Calculated properties

Task: estimate the PBEsol on HSE06 geometries result for a Mn–Be defect pair (MnGa–BeGa) in gallium nitride (charge +1, spin 1, about Cs symmetry, nucleus: Ga with 4 N at 1.93 to 2.01 Å, 3.2 Å from the atom with the most spin, mean of 2 alike).
Answer: CQ(⁶⁹Ga) 20.9 MHz and Voronoi atomic spin population ρ 0.010 electrons